DFT results

[DFT-HSE06] tetragonal MgGa2SiN4 (space group I-42m), -3% equibiaxial strain in (001): computed lowest direct bandgap = 4.577 eV